Cu$_{2}$SrSe$_{2}$ (P$\bar{3}$m1, No. 164) / r2SCAN meta-GGA / volume: 21.2 A^3/atom
Mg$_{3}$Y$_{4}$Co$_{2}$ (P2/m, No. 10), uniaxial [100] strain of +0.75% / SevenNet-0 (machine-learned potential) / volume: 24.0 A^3/atom